gas-phase reaction Co(dmae)3 → Co(dmae)2 + dmae, dmae: 2-dimethylaminoethoxo by PBE0-D3(BJ) (remark: a ground state's spin is unsure) -> Co-O distance to the leaving ligand in the reactant 1.920 Å, Co-N distance to the leaving ligand in the reactant 4.355 Å, total Wiberg-Mayer bond order to the leaving ligand 0.46, relaxed force constant of the bond that breaks 161 N/m, Bader charge on the leaving ligand in the reactant -0.68 e, electronic dissociation energy to unrelaxed fragments 226 kJ/mol
gas-phase reaction Co(thd)2 → Co(thd) + thd, thd: 2,2,6,6-tetramethyl-3,5-heptanedionato by PBE0-D3(BJ) -> Co-O distance to the leaving ligand in the reactant 1.926 Å, total Wiberg-Mayer bond order to the leaving ligand 0.61, Bader charge on the leaving ligand in the reactant -0.70 e, electronic dissociation energy to unrelaxed fragments 526 kJ/mol